Pd2PaSrP2 (P-3m1, #164) was studied in DFT (r2SCAN), where its volume equals 21 Å³ per atom.